DFT results

GGA-PBE gives ordered PtGe0.5Si0.5 (Pmn21, orthorhombic) a DOS within ~0.2 eV of EF of 0.246 states/eV per atom. GGA-PBE gives a slab cut parallel to the (0001) plane of elemental lead (Pb) (t ≈ 12 Å, outermost Pb atoms replaced with Cd) a DOS within ~0.2 eV of EF of 0.525 states/eV per atom. rev-vdW-DF2 gives a (11-20)-oriented ZrNbCN surface (R3m, rhombohedral) (t_film = 6.4 Å) (remark: doubtful) a DOS within ~0.2 eV of EF of 0.432 states/eV per atom. GGA-PBE predicts that the (11-20) surface of CoCu (P-6m2) (6.1 Å film) has a DOS within ~0.2 eV of EF of 1.087 states/eV per atom, a spin polarisation in the vicinity of the Fermi level of -72.12 % and a maximum local spin moment of 1.905 μB.